Calculated properties

According to DFT-r2SCAN, Rb2FeF6 (space group I4/mmm) has a maximum local magnetic moment of 3.13 Bohr magnetons and a magnetization of 0.31 T.